| Formula | Symmetry | Functional | Result | lab value |
|---|---|---|---|---|
| SrRh3Si2 | P6/mmm | DFT-r2SCAN | ρ 7.51 g cm⁻³; cohesive energy of the solid 5.51 eV atom⁻¹; DOS at EF 0.29 per eV per atom | - |
| LuBi2O4I | P4/mmm | r²SCAN+rVV10 | ρ 9.11 g cm⁻³; signed distance to the hull of all other phases (positive above) -41 meV per atom; cohesive energy of the solid 4.94 eV atom⁻¹ | - |
| ThNi8Si4B | I4/mcm | DFT-r2SCAN | ρ 8.27 g cm⁻³; cohesive energy of the solid 5.45 eV atom⁻¹; DOS at EF 0.511 per eV per atom | - |
| CoNiP | P4/nmm | DFT-r2SCAN | ρ 7.72 g cm⁻³; signed distance to the hull of all other phases (positive above) 82 meV per atom; cohesive energy of the solid 4.68 eV atom⁻¹; DOS at EF 0.14 per eV per atom | - |
| K2(HF)3(HF2)F·H2O | C2/m | r²SCAN+rVV10 | ρ 1.99 g cm⁻³; signed distance to the hull of all other phases (positive above) 54 meV per atom; cohesive energy of the solid 3.55 eV atom⁻¹ | - |
| Sr2SiS4 | Ama2 | DFT-r2SCAN | ρ 3.10 g cm⁻³; signed distance to the hull of all other phases (positive above) 21 meV per atom; cohesive energy of the solid 4.67 eV atom⁻¹ | Sr2SiS4 (monoclinic, P21/m): density = 3.23 g/cm³ (X-ray density) |
| GeIBr2 | C2/m | rev-vdW-DF2 | ρ 3.93 g cm⁻³; signed distance to the hull of all other phases (positive above) 52 meV per atom | - |
| Ba2ScWO6 | I4/mmm | r²SCAN+U | ρ 7.20 g cm⁻³ | - |
| KLaTiTcO6 | P1 | DFT-r2SCAN | ρ 5.76 g cm⁻³; signed distance to the hull of all other phases (positive above) 9 meV per atom; cohesive energy of the solid 6.08 eV atom⁻¹ | - |
| Ca2C3 | C2/m | DFT-r2SCAN | ρ 2.65 g cm⁻³; signed distance to the hull of all other phases (positive above) -147 meV per atom; cohesive energy of the solid 5.68 eV atom⁻¹ | - |
| MnSe2O5 | C2/c | r²SCAN+U | ρ 4.27 g cm⁻³; signed distance to the hull of all other phases (positive above) -18 meV per atom | MnSe2O5 (ZnSe2O5 type, Pbcn): density = 4.2 g/cm³ (single crystal) |
| α-bismuth triborate | - | DFT-r2SCAN | ρ 4.46 g cm⁻³; signed distance to the hull of all other phases (positive above) 66 meV per atom; cohesive energy of the solid 6.03 eV atom⁻¹ | density = 4.9 g/cm³ |
| NaFe2Pt3 | P6/mmm | DFT-r2SCAN | ρ 11.59 g cm⁻³; signed distance to the hull of all other phases (positive above) 141 meV per atom; cohesive energy of the solid 4.78 eV atom⁻¹; DOS at EF 0.61 per eV per atom | - |
| copper germanium selenide | Cm | DFT-r2SCAN | ρ 5.55 g cm⁻³; cohesive energy of the solid 3.43 eV atom⁻¹; DOS at EF 0.441 per eV per atom | Cu2GeSe3 (tetragonal): density = 5.46 g/cm³ |
| Ba3P2Se8 | C2 | DFT-r2SCAN | ρ 4.71 g cm⁻³; signed distance to the hull of all other phases (positive above) 22 meV per atom; cohesive energy of the solid 3.83 eV atom⁻¹ | - |
| YPt2Au | P4/mmm | DFT-r2SCAN | ρ 15.75 g cm⁻³; signed distance to the hull of all other phases (positive above) 16 meV per atom; cohesive energy of the solid 5.69 eV atom⁻¹; DOS at EF 0.20 per eV per atom | - |
| CoAlF6 | Fm-3m | DFT-PBE | ρ 3.12 g cm⁻³; signed distance to the hull of all other phases (positive above) 52 meV per atom; cohesive energy of the solid 4.52 eV atom⁻¹ | - |
| Hf2Pd | I4/mmm | DFT-r2SCAN | ρ 13.31 g cm⁻³; signed distance to the hull of all other phases (positive above) -59 meV per atom; cohesive energy of the solid 6.12 eV atom⁻¹; DOS at EF 0.58 per eV per atom | - |
| Mg(BF4)(HF2) | Cmme | r²SCAN+rVV10 | ρ 2.34 g cm⁻³; signed distance to the hull of all other phases (positive above) 92 meV per atom; cohesive energy of the solid 4.71 eV atom⁻¹ | - |
| NaEuTiO4 | Cmcm | DFT-r2SCAN | ρ 4.69 g cm⁻³; signed distance to the hull of all other phases (positive above) 69 meV per atom; cohesive energy of the solid 5.72 eV atom⁻¹ | - |
| KCr2O2N | R-3m | DFT-r2SCAN | ρ 4.76 g cm⁻³; signed distance to the hull of all other phases (positive above) 49 meV per atom; cohesive energy of the solid 4.72 eV atom⁻¹ | - |
| cubic CsPbBr3 | Pm-3m | DFT-PBE | ρ 4.45 g cm⁻³; signed distance to the hull of all other phases (positive above) 15 meV per atom; cohesive energy of the solid 2.87 eV atom⁻¹ | CsPbBr3 (orthorhombic, Pnma): density = 4.87 g/cm³ (300 K) |
| K2Fe2O3Se | C2 | DFT-r2SCAN | ρ 3.37 g cm⁻³; cohesive energy of the solid 4.32 eV atom⁻¹ | - |
| MnRuOCl4 | C2/m | r²SCAN+U | ρ 3.76 g cm⁻³; signed distance to the hull of all other phases (positive above) 106 meV per atom | - |